First-principles data

pristine ruthenium (0001) substrate, surface Ru atom (bonded to 9 Ru, and to Nb of the adsorbate; 0.1 Å below the adsorbate-free surface's top heavy atom) beside intact adsorbed NbCl5, coverage 0.99 per nm²
functional: RPBE ΔSCF on r²SCAN+rVV10 geometries
remark: its lab check passed, but had no case like this
core-level Ru 3d5/2 binding energy (from the Fermi level, calibrated to one measured line): 279.65 eV
core-level Ru 3d5/2 binding-energy shift (relative to the substrate's own line): -0.35 eV